DFT results

RuO2 adsorbed on Ru(0001) precovered with 3.9 O per nm², 1.02 nm² cell | RPBE//rev-vdW-DF2 (remark: the same calculation in rev-vdW-DF2 missed its lab check on clean surfaces; the layer rearranges into a higher form than its reference, and a lower one may exist) | adsorption energy E_ads (negative = bound): -2.99 eV | ΔE_ads relative to the clean surface (positive = weaker adsorption): 0.55 eV
Ga(NMe2)3 adsorbed on hydroxylated α-Al2O3(0001), with 15.3 bridging OH per nm², coverage 0.73 per nm², intact | r2SCAN+rVV10 (remark: not checked against measurements; counts from the monomer, though the vapour can be largely dimers) | adsorption energy (negative if bound): -1.61 eV
GaMe3 adsorbed on Si(100)-(2×1), with one Cl on each dimer atom, coverage 0.85 per nm², intact | HSE06-D3//r2SCAN+rVV10 (remark: not checked against measurements; at best metastable, as a reacted form is lower in r2SCAN+rVV10) | adsorption energy (negative if bound): -0.41 eV
Sn(NMe2)4 adsorbed on 4H-SiC(0001), with one OH on each top Si atom, coverage 1.02 per nm², intact | r2SCAN+rVV10 (remark: not checked against measurements; an idealized termination) | adsorption energy (negative if bound): -0.89 eV
aniline adsorbed on Ge(100)-(2×1), with one Cl on each dimer atom, coverage 0.78 per nm², intact | HSE06-D3//r2SCAN+rVV10 (remark: not checked against measurements) | adsorption energy (negative if bound): -0.43 eV
CH2CCHCCH adsorbed on IrAl(110) exposing both Al and Ir atoms | optB88-vdW//rev-vdW-DF2 (remark: the same calculation in rev-vdW-DF2 missed its lab check) | adsorption energy E_ads (negative = bound): -3.39 eV | formation energy relative to CH4(g) and H2(g): 5.85 eV
SiH2F2* on Mo(111) | r2SCAN+rVV10//rev-vdW-DF2 (remark: the same calculation in rev-vdW-DF2 missed its lab check; some starts fell apart, so it may be short-lived) | adsorption energy E_ads (negative = bound): -1.73 eV | energy of formation from HF(g), SiH4(g) and H2(g): -4.34 eV
HCOOH adsorbed on α-quartz SiO2(0001) with 9.7 geminal silanols per nm², coverage 0.70 per nm², intact | HSE06-D3//r2SCAN+rVV10 (remark: the same calculation in r2SCAN+rVV10 missed its lab check) | adsorption energy (negative if bound): -0.62 eV